{"compound": "SrCa4O5", "space_group": "#12", "method": "DFT (PBEsol)", "bulk modulus B0 [GPa]": 109}
{"compound": "La2AlCd", "space_group": "#123", "method": "HISS", "bulk modulus B0 [GPa]": 50}
{"compound": "ZrPdNiSn", "space_group": "#216", "method": "DFT (PBEsol)", "bulk modulus B0 [GPa]": 162}
{"compound": "LaMo2Si2C", "space_group": "#123", "method": "DFT (PBEsol)", "bulk modulus B0 [GPa]": 180}